Calculated properties

We ran HSE06 on the inner-shell 3d5/2 electrons of Nb atoms in La₃NbO₇ (Cmcm, no. 63) and found that its core-level-to-VBM binding energy difference is 203.21 eV.
We ran r²SCAN on La₂O₈Ti₂Zn (P4̄m2, no. 115) (at 300 K) and found that its phononic part of the thermal conductivity for heat flow along the crystallographic a axis is 7.8 W/(m·K), its lattice contribution to the b-axis thermal conductivity is 7.8 W/(m·K) and its κ_ph ∥ c is 3.8 W/(m·K).
When Ag₂GeIn₂O₆ (C2/m, no. 12) (at 600 K) is calculated with r²SCAN, the frequency at which the normalised accumulated lattice thermal conductivity for 100 nm crystallites reaches 50% is 103 1/cm and the frequency at which the normalised accumulated lattice thermal conductivity for 100 nm crystallites reaches 90% is 216 1/cm.
We ran r2SCAN+U on AlIn₂O₆V (R3, no. 146) and found that its average on-site force constant of In is 267 N/m, its average on-site force constant of Al is 264 N/m, its average on-site force constant of V is 309 N/m and its average on-site force constant of O is 211 N/m.